We ran r²SCAN on an In atom (with a share of the trapped electrons; neighbours O at 2.09, 2.23, 2.31 and 2.59 Å; nearest metal Zn at 2.50 Å; 4.33 Å from the defect) at interstitial H (charge -1; as a hydroxyl; nearest metals Ga at 2.5 Å, Zn at 2.6 Å, Ga at 2.6 Å, In at 2.8 Å and Ga at 3.0 Å) in amorphous InGaZnO4 quenched at 270 K/ps (remark: such values missed their lab check, which had only other elements; a learned potential made the glass; metals trap two of the electrons, and in HSE06 such forms are almost never as stable as charge +1; includes a lasting rearrangement of the glass) and found that its ¹¹⁵In C_Q is -467 MHz and its EFG asymmetry parameter η is 0.18.